DFT results

DFT (r2SCAN) predicts that the 12 O atoms (those within 4 Å of the defect) at interstitial H (charge -1; as H on metal; nearest metals Zn at 1.5 Å, Zn at 1.8 Å, Zn at 1.9 Å, Zn at 2.9 Å and Zn at 3.4 Å) in amorphous indium gallium zinc oxide with an atomic ratio of In:Ga:Zn = 2:1:3 (remark: not checked against measurements; a learned potential made the glass; usually not the lowest form at this charge; includes a lasting rearrangement of the glass; without the cell's charged background, about 0.2 eV higher per unit of positive charge) has an average initial-state O 1s BE shift vs. the same atoms in the defect-free cell of -0.09 eV.

HSE06 on r2SCAN geometries predicts that an O atom (bonded to 1 Ga and 2 Zn; to 1 Ga and 3 Zn without the defect; 3.02 Å from the defect) at an O vacancy holding one H (charge -1; as H on metal; the missing O was bonded to 1 Ga and 3 Zn; nearest metals Zn at 1.8 Å, Zn at 1.9 Å, Zn at 1.9 Å, Ga at 2.3 Å and Zn at 3.2 Å) in amorphous GaZnO_x (Ga/Zn = 1/2) (remark: such values missed their lab check; a learned potential made the glass; metals trap two of the electrons, and in HSE06 such forms are almost never as stable as charge +1) has a ¹⁷O C_Q of 4.58 MHz.